Within r2SCAN+rVV10, hexagonal La2O3(0001) dosed from the pristine state to 1.7 adsorbed HBr per nm² (simulation cell with a 1.20 nm² cross-section parallel to the surface) is found to have a mean QTAIM (Bader) atomic charge in the starting surface, surface O subsequently bonded to 1 added H of -1.38 e, a final-state mean Bader charge of surface oxygen bonded to 1 added H of -1.34 e, a mean O–La back-bond length before modification, for back bonds that stay intact, surface O bonded to 1 of the added H of 2.348 angstrom and an average backbond length to La after the modification for surface O bound to 1 of the added H (intact backbonds only) of 2.580 angstrom.
Within PBEsol on rescaled r2SCAN geometries, a free-standing 2.1 nm diameter [100] nanowire of PtAl [P213] (116 atoms per repeat, as Al58Pt58, 300 K, current along the wire) (remark: not checked against measurements; the k-mesh may miscount a channel) is found to have a ballistic conductance at -0.2 eV relative to the Fermi level of 8.29 G₀, a ballistic conductance at -0.1 eV relative to the Fermi level of 8.10 G₀, a ballistic conductance at +0.1 eV relative to the Fermi level of 5.96 G₀ and a ballistic conductance at +0.2 eV relative to the Fermi level of 6.05 G₀.